{"compound": "InRh3Ca2", "space_group": "R-3m", "system": "spin-orbit: if heavy", "method": "isotropic Eliashberg theory in r2SCAN", "superconducting critical temperature Tc (isotropic Migdal–Eliashberg, r2SCAN, with any spin–orbit coupling correction) [K]": 1.0}
{"compound": "Cu2Zn3As3O12", "space_group": "P-1", "method": "r2SCAN+U", "remark": "the magnetic order is undecided", "largest atomic magnetic moment [Bohr magnetons]": 0.67, "saturation magnetisation μ_0M_s [T]": 0.04, "energetic preference for ferromagnetism over the lowest-lying alternative ordering [meV per magnetic atom]": 0.0}
{"compound": "Ta2SnO6", "space_group": "P4", "method": "r²SCAN", "formation energy [eV/atom]": -2.70}
{"compound": "LiScC2N4", "space_group": "C2/m", "method": "HSE06", "atomic volume [Å3/atom]": 11.4}